Within r2SCAN, the (101̄1) surface plane of ZnGeAsP [R3m, No. 160] (terminated by a half layer of Ge, with As beneath) is found to have a work function Φ of 4.46 eV.

Within r2SCAN with HSE06 band edges, F replacing O (F_O) in monoclinic zinc metasilicate pyroxene (8f site at (0.12, 0.26, 0.13)) is found to have an E(+1/0) - E_VBM of 4.49 eV and an E_CBM - E(+1/0) of 1.06 eV.